Simulation summary

Y2NiPdO6 [P2_1/c] by r²SCAN+U and HSE06 => strongest infrared line 551 cm-1, strongest infrared line's intensity 958 km/mol, total infrared intensity 7060 km/mol, highest polar longitudinal frequency 668 cm-1
Mg2ZnCrN4 [I-42m] by r2SCAN => strongest infrared line 718 cm-1, strongest infrared line's intensity 5130 km/mol, total infrared intensity 9794 km/mol, highest polar longitudinal frequency 864 cm-1
aluminum tantalate (AlTaO4) [I4_1md] by r2SCAN => strongest infrared line 340 cm-1, strongest infrared line's intensity 1490 km/mol, total infrared intensity 7586 km/mol, highest polar longitudinal frequency 857 cm-1
Te2SO7 [Pmn21] by r²SCAN+rVV10 and r²SCAN => strongest infrared line 601 cm-1, strongest infrared line's intensity 1078 km/mol, total infrared intensity 10116 km/mol, highest polar longitudinal frequency 1197 cm-1
MnPd3O6 [Cmmm] by PBEsol+U => strongest infrared line 592 cm-1, strongest infrared line's intensity 1715 km/mol, total infrared intensity 3915 km/mol, highest polar longitudinal frequency 702 cm-1
PdTeO3 [P2_1/m] by r²SCAN+rVV10 and r²SCAN => strongest infrared line 581 cm-1, strongest infrared line's intensity 627 km/mol, total infrared intensity 2598 km/mol, highest polar longitudinal frequency 728 cm-1
Sr3MgIrO6 [R-3c] by PBEsol+U => strongest infrared line 566 cm-1, strongest infrared line's intensity 1879 km/mol, total infrared intensity 6876 km/mol, highest polar longitudinal frequency 635 cm-1
KBa4Sb3O [I4/mcm] by r²SCAN+rVV10 and r²SCAN => strongest infrared line 267 cm-1, strongest infrared line's intensity 1167 km/mol, total infrared intensity 3037 km/mol, highest polar longitudinal frequency 326 cm-1
zinc-blende beryllium polonide by r2SCAN => strongest infrared line 426 cm-1, strongest infrared line's intensity 743 km/mol, total infrared intensity 743 km/mol, highest polar longitudinal frequency 459 cm-1
KLi3GeO4 [P-1] by r2SCAN => strongest infrared line 705 cm-1, strongest infrared line's intensity 362 km/mol, total infrared intensity 4055 km/mol, highest polar longitudinal frequency 809 cm-1
BiInTeO6 [P-31c] by r2SCAN => strongest infrared line 374 cm-1, strongest infrared line's intensity 1927 km/mol, total infrared intensity 8766 km/mol, highest polar longitudinal frequency 687 cm-1
Ca2SnMoO6 [P2_1/c] by r²SCAN and HSE06 => strongest infrared line 332 cm-1, strongest infrared line's intensity 1305 km/mol, total infrared intensity 9853 km/mol, highest polar longitudinal frequency 741 cm-1
Li2CoGeS4 [Pc] by r²SCAN and HSE06 => strongest infrared line 390 cm-1, strongest infrared line's intensity 408 km/mol, total infrared intensity 2468 km/mol, highest polar longitudinal frequency 445 cm-1
Ag3VS4 [P-43m] by r²SCAN+rVV10 and r²SCAN => strongest infrared line 393 cm-1, strongest infrared line's intensity 603 km/mol, total infrared intensity 658 km/mol, highest polar longitudinal frequency 404 cm-1
C6H4CdN4S2 [P2_1/m] by r²SCAN+rVV10 and r²SCAN => strongest infrared line 2114 cm-1, strongest infrared line's intensity 2398 km/mol, total infrared intensity 3861 km/mol, highest polar longitudinal frequency 3192 cm-1
MgSnF6 [R-3] by r2SCAN => strongest infrared line 583 cm-1, strongest infrared line's intensity 665 km/mol, total infrared intensity 1950 km/mol, highest polar longitudinal frequency 667 cm-1
Sr2CoO3Cl [P21/m] by r²SCAN+U and HSE06 => strongest infrared line 332 cm-1, strongest infrared line's intensity 796 km/mol, total infrared intensity 4658 km/mol, highest polar longitudinal frequency 666 cm-1
InGa2AlO6 [C2/c] by r2SCAN => strongest infrared line 601 cm-1, strongest infrared line's intensity 1193 km/mol, total infrared intensity 6723 km/mol, highest polar longitudinal frequency 817 cm-1
Bi3ScO6 [R-3] by r2SCAN => strongest infrared line 304 cm-1, strongest infrared line's intensity 1996 km/mol, total infrared intensity 11044 km/mol, highest polar longitudinal frequency 631 cm-1
Bi3O2S3 [I4/mmm] by r²SCAN+rVV10 and r²SCAN => strongest infrared line 256 cm-1, strongest infrared line's intensity 2404 km/mol, total infrared intensity 10054 km/mol, highest polar longitudinal frequency 509 cm-1
lead sulfite (PbSO3) [Pnma] by r2SCAN => strongest infrared line 863 cm-1, strongest infrared line's intensity 1215 km/mol, total infrared intensity 3589 km/mol, highest polar longitudinal frequency 1011 cm-1
Sc6SeO12 [R-3] by r2SCAN => strongest infrared line 451 cm-1, strongest infrared line's intensity 5848 km/mol, total infrared intensity 19721 km/mol, highest polar longitudinal frequency 747 cm-1
Na2ZnGeO4 [Pc] by r2SCAN => strongest infrared line 710 cm-1, strongest infrared line's intensity 518 km/mol, total infrared intensity 3336 km/mol, highest polar longitudinal frequency 796 cm-1
K2ZnSi2O6 [C222_1] by r2SCAN => strongest infrared line 990 cm-1, strongest infrared line's intensity 1134 km/mol, total infrared intensity 5966 km/mol, highest polar longitudinal frequency 1079 cm-1
Ba2P7Br [P2_1/m] by r²SCAN+rVV10 and r²SCAN => strongest infrared line 116 cm-1, strongest infrared line's intensity 164 km/mol, total infrared intensity 984 km/mol, highest polar longitudinal frequency 481 cm-1
trirutile Ta2VO6 by r²SCAN+U and HSE06 => strongest infrared line 581 cm-1, strongest infrared line's intensity 2805 km/mol, total infrared intensity 13042 km/mol, highest polar longitudinal frequency 829 cm-1
YPSe2S2 [P-1] by r²SCAN+rVV10 and r²SCAN => strongest infrared line 446 cm-1, strongest infrared line's intensity 403 km/mol, total infrared intensity 1621 km/mol, highest polar longitudinal frequency 545 cm-1
BaPtTeO6 [P312] by r2SCAN => strongest infrared line 495 cm-1, strongest infrared line's intensity 2763 km/mol, total infrared intensity 4607 km/mol, highest polar longitudinal frequency 676 cm-1
BaGe4O9 [P321] by r2SCAN => strongest infrared line 559 cm-1, strongest infrared line's intensity 1473 km/mol, total infrared intensity 8813 km/mol, highest polar longitudinal frequency 901 cm-1
BiRuS [P21/c] by r2SCAN => strongest infrared line 299 cm-1, strongest infrared line's intensity 411 km/mol, total infrared intensity 1698 km/mol, highest polar longitudinal frequency 392 cm-1
magnesium orthovanadate (Mg3V2O8) [Cmce] by r2SCAN => strongest infrared line 839 cm-1, strongest infrared line's intensity 1767 km/mol, total infrared intensity 10016 km/mol, highest polar longitudinal frequency 959 cm-1
BiRuO4 [Cmcm] by r²SCAN and PBEsol+U => strongest infrared line 219 cm-1, strongest infrared line's intensity 4445 km/mol, total infrared intensity 16726 km/mol, highest polar longitudinal frequency 840 cm-1